First-principles data

We ran HSE06 on CuRu3 in Pmmm, orthorhombic and found that its wavenumber of the lowest-lying optical phonon at the Brillouin zone centre (negative if imaginary) is 123.8 cm⁻¹.
We ran PET-OMAD-S (machine-learned potential) on HfCaNa2Te4 in P2/m, monoclinic and found that its wavenumber of the lowest-lying optical phonon at the Brillouin zone centre (negative if imaginary) is 47.29 cm⁻¹.
When IrTiAs in P-62m, hexagonal is calculated with MS-PBEl, the DOS near EF (about ±0.2 eV) is 0.719 states/eV per atom.
We ran r²SCAN on Sc4As3Se in Cmmm, orthorhombic and found that its D_calc is 4.905 g cm⁻³, its mean distance to the closest neighbouring atom is 2.715 Å, its a-axis length is 7.744 Å, its cell length b is 10.94 Å, its c is 3.866 Å and its ⟨d⟩ from the Se site to its 6 NNs is 2.776 Å.
We ran r²SCAN on SrBaN6Cl2 in Pm, monoclinic and found that its maximum zone-centre vibrational frequency of the computational cell is 2156 cm⁻¹ and its energy relative to the composition-weighted average of BaN3Cl and SrN3Cl in their P21/m forms is 6.218 meV per atom.
We ran SOGGA on Mo2Si3C5 in R3m (-1% biaxial strain in the (0001) plane) and found that its mean atomic volume is 11 Å^3/atom.
We ran rSCAN on AuPd2V in P4/mmm, tetragonal (+1.5% uniaxial strain along [100]) and found that its calculated bandgap is 0.0 eV.
When SrLuZn2Si2 in P-3m1 (on the lattice of SrLaZn2Si2) is calculated with r²SCAN, the DOS near EF (about ±0.2 eV) is 0.420 states/eV per atom, the Drude plasma energy ħω_p averaged over directions is 2.991 eV, the in-plane Drude plasma frequency is 3.579 eV, the unscreened plasma frequency along c is 1.100 eV, the directionally averaged resistivity–mean free path product is 25.93 10⁻¹⁶ Ω m² and the in-plane ρλ product is 18.64 10⁻¹⁶ Ω m².